Computed values

Q: What does binary-encounter-Bethe (BEB) theory on Hartree-Fock orbitals with an ωB97M-V threshold give for gaseous Mo(CO)3(NH3) (name: amminetricarbonylmolybdenum) (remark: not checked against measurements; Hartree-Fock's electronic state may differ from DFT's)?
A: The total electron-impact ionization cross section at 50 eV is 16.2 Å², the total electron-impact ionization cross section at 70 eV is 17.5 Å², the total electron-impact ionization cross section at 100 eV is 17.4 Å², the total electron-impact ionization cross section at 200 eV is 14.3 Å², the total electron-impact ionization cross section at 500 eV is 8.71 Å² and the total electron-impact ionization cross section at 1000 eV is 5.36 Å².

Task: estimate the binary-encounter-Bethe (BEB) theory on Hartree-Fock orbitals with an ωB97M-V threshold result for gaseous Sn(hmds) (name: (bis(trimethylsilyl)amido)tin) (remark: not checked against measurements).
Answer: total electron-impact ionization cross section at 50 eV 28.7 Å², total electron-impact ionization cross section at 70 eV 29.8 Å², total electron-impact ionization cross section at 100 eV 28.4 Å², total electron-impact ionization cross section at 200 eV 21.8 Å², total electron-impact ionization cross section at 500 eV 12.5 Å² and total electron-impact ionization cross section at 1000 eV 7.47 Å²

Task: estimate the binary-encounter-Bethe (BEB) theory on Hartree-Fock orbitals with an ωB97M-V threshold result for gaseous W(OMe)3 (name: trimethoxotungsten) (remark: not checked against measurements; Hartree-Fock's electronic state may differ from DFT's).
Answer: total electron-impact ionization cross section at 50 eV 16.8 Å², total electron-impact ionization cross section at 70 eV 18.1 Å², total electron-impact ionization cross section at 100 eV 17.9 Å², total electron-impact ionization cross section at 200 eV 14.7 Å², total electron-impact ionization cross section at 500 eV 8.84 Å² and total electron-impact ionization cross section at 1000 eV 5.42 Å²

Task: estimate the binary-encounter-Bethe (BEB) theory on Hartree-Fock orbitals with an ωB97M-V threshold result for gaseous Y(EtCp)3 (name: tris(ethylcyclopentadienyl)yttrium) (remark: not checked against measurements; Hartree-Fock's electronic state may differ from DFT's).
Answer: total electron-impact ionization cross section at 50 eV 49.1 Å², total electron-impact ionization cross section at 70 eV 51.9 Å², total electron-impact ionization cross section at 100 eV 50.4 Å², total electron-impact ionization cross section at 200 eV 39.8 Å², total electron-impact ionization cross section at 500 eV 23.3 Å² and total electron-impact ionization cross section at 1000 eV 14.1 Å²

Q: What does binary-encounter-Bethe (BEB) theory on Hartree-Fock orbitals with an ωB97M-V threshold give for gaseous Nb(SH)2 (name: bis(sulfanyl)niobium) (remark: not checked against measurements; Hartree-Fock's electronic state may differ from DFT's)?
A: The total electron-impact ionization cross section at 50 eV is 13.2 Å², the total electron-impact ionization cross section at 70 eV is 13.3 Å², the total electron-impact ionization cross section at 100 eV is 12.4 Å², the total electron-impact ionization cross section at 200 eV is 9.38 Å², the total electron-impact ionization cross section at 500 eV is 5.31 Å² and the total electron-impact ionization cross section at 1000 eV is 3.17 Å².

Task: estimate the binary-encounter-Bethe (BEB) theory on Hartree-Fock orbitals with an ωB97M-V threshold result for gaseous MoCl2(PMe3)2 (name: dichlorobis(trimethylphosphine)molybdenum) (remark: not checked against measurements; Hartree-Fock's electronic state may differ from DFT's; a ground state's spin is unsure).
Answer: total electron-impact ionization cross section at 50 eV 35.0 Å², total electron-impact ionization cross section at 70 eV 36.5 Å², total electron-impact ionization cross section at 100 eV 35.0 Å², total electron-impact ionization cross section at 200 eV 27.2 Å², total electron-impact ionization cross section at 500 eV 15.7 Å² and total electron-impact ionization cross section at 1000 eV 9.42 Å²

Q: What does binary-encounter-Bethe (BEB) theory on Hartree-Fock orbitals with an ωB97M-V threshold give for gaseous As(OMe)2 (name: dimethoxoarsenic) (remark: not checked against measurements)?
A: The total electron-impact ionization cross section at 50 eV is 10.8 Å², the total electron-impact ionization cross section at 70 eV is 11.7 Å², the total electron-impact ionization cross section at 100 eV is 11.6 Å², the total electron-impact ionization cross section at 200 eV is 9.42 Å², the total electron-impact ionization cross section at 500 eV is 5.63 Å² and the total electron-impact ionization cross section at 1000 eV is 3.44 Å².

Q: What does binary-encounter-Bethe (BEB) theory on Hartree-Fock orbitals with an ωB97M-V threshold give for gaseous RuCp(dmpd) (name: (cyclopentadienyl)(2,4-dimethylpentadienyl)ruthenium) (remark: not checked against measurements; Hartree-Fock's electronic state may differ from DFT's)?
A: The total electron-impact ionization cross section at 50 eV is 31.6 Å², the total electron-impact ionization cross section at 70 eV is 33.4 Å², the total electron-impact ionization cross section at 100 eV is 32.5 Å², the total electron-impact ionization cross section at 200 eV is 25.8 Å², the total electron-impact ionization cross section at 500 eV is 15.2 Å² and the total electron-impact ionization cross section at 1000 eV is 9.22 Å².

Q: What does binary-encounter-Bethe (BEB) theory on Hartree-Fock orbitals with an ωB97M-V threshold give for gaseous SiMe2(OMe) (name: methoxodimethylsilicon) (remark: not checked against measurements)?
A: The total electron-impact ionization cross section at 50 eV is 12.5 Å², the total electron-impact ionization cross section at 70 eV is 13.3 Å², the total electron-impact ionization cross section at 100 eV is 12.9 Å², the total electron-impact ionization cross section at 200 eV is 10.2 Å², the total electron-impact ionization cross section at 500 eV is 5.99 Å² and the total electron-impact ionization cross section at 1000 eV is 3.63 Å².

Task: estimate the binary-encounter-Bethe (BEB) theory on Hartree-Fock orbitals with an ωB97M-V threshold result for gaseous B(OEt)2 (name: diethoxoboron) (remark: not checked against measurements).
Answer: total electron-impact ionization cross section at 50 eV 13.5 Å², total electron-impact ionization cross section at 70 eV 14.8 Å², total electron-impact ionization cross section at 100 eV 14.7 Å², total electron-impact ionization cross section at 200 eV 12.0 Å², total electron-impact ionization cross section at 500 eV 7.23 Å² and total electron-impact ionization cross section at 1000 eV 4.42 Å²

Task: estimate the binary-encounter-Bethe (BEB) theory on Hartree-Fock orbitals with an ωB97M-V threshold result for gaseous Ni(EtCp) (name: (ethylcyclopentadienyl)nickel) (remark: not checked against measurements; Hartree-Fock's electronic state may differ from DFT's).
Answer: total electron-impact ionization cross section at 50 eV 17.6 Å², total electron-impact ionization cross section at 70 eV 19.0 Å², total electron-impact ionization cross section at 100 eV 18.9 Å², total electron-impact ionization cross section at 200 eV 15.8 Å², total electron-impact ionization cross section at 500 eV 9.80 Å² and total electron-impact ionization cross section at 1000 eV 6.10 Å²

Q: What does binary-encounter-Bethe (BEB) theory on Hartree-Fock orbitals with an ωB97M-V threshold give for gaseous Ru(C6H6)(C4H6) (name: (benzene)(butadiene)ruthenium) (remark: not checked against measurements; Hartree-Fock's electronic state may differ from DFT's)?
A: The total electron-impact ionization cross section at 50 eV is 27.0 Å², the total electron-impact ionization cross section at 70 eV is 28.5 Å², the total electron-impact ionization cross section at 100 eV is 27.7 Å², the total electron-impact ionization cross section at 200 eV is 22.1 Å², the total electron-impact ionization cross section at 500 eV is 13.0 Å² and the total electron-impact ionization cross section at 1000 eV is 7.88 Å².